Computed values

tetragonal Hf2Zr3O10 (No. 139)
functional: DFT (PBE)
effective mass of electrons: 0.90 m0

rhombohedral InAl3P4 (No. 160), -0.75% biaxial strain in the (10-10) plane
functional: mBJ
effective mass of electrons: 0.39 m0

CuAu-ordered GaAlAs2 (No. 115), -3% uniaxial strain along [100]
functional: PBE+D3(BJ)
effective mass of electrons: 0.15 m0

monoclinic MoW3S6Se2 (No. 8), +0.8% uniaxial strain along [001]
functional: r2SCAN meta-GGA
remark: doubtful
effective mass of electrons: 0.52 m0

orthorhombic WMoO6 (No. 35), +3% uniaxial strain along [001]
functional: DFT (PBEsol)
remark: doubtful
effective mass of electrons: 0.33 m0

trigonal In2Ga5AlN8 (No. 156), +1.6% biaxial strain in the (0001) plane
functional: DFT (PBE)
effective mass of electrons: 0.12 m0

monoclinic LuAlNb2O8 (No. 8)
functional: DFT (PBE)
effective mass of electrons: 1.28 m0

14H-SiC, at 7.5 GPa
functional: DFT (PBEsol)
effective mass of electrons: 0.46 m0
measured: SiC (phase not stated) at ambient pressure: electron mass 0.6 m_e (mean value)